Calculated properties

When thermal ALD of Mo5Si3 on Si-terminated Mo5Si3(110) from MoOCl4, then SiH3Cl (doses: 10 Pa for 2 s then 100 Pa for 10 s, with 5 s purges) is calculated with a mean-field microkinetic model on rev-vdW-DF2 (worse than guessing on published processes) (remark: this model missed its lab check; saturation is unsure, as dense layers rebuild the surface; no growth of Mo5Si3, with solid SiO2 favoured; that may be false, as this functional puts deposition too far uphill), the net growth per cycle of molybdenum at a deposition temperature of 400 °C is 0.00 atoms/nm² and the net growth per cycle of silicon at a deposition temperature of 400 °C is 0.00 atoms/nm².
When the reaction Ge-Ge + NH3 → Ge-NH2 + H-Ge of one molecule with one Ge-Ge bond in amorphous GeSe (at one 2.5 Å bond picked for a low transition state, with the attacked Ge bonded to 4 Ge, and the leaving Ge to 3 Se and 1 Ge at angles of 92°, 93° and 148° to the bond) is calculated with r²SCAN on r²SCAN+rVV10 geometries (remark: not checked against measurements; a learned potential made the glass), the reactant complex energy with respect to the isolated molecule and the empty glass is 0.73 eV.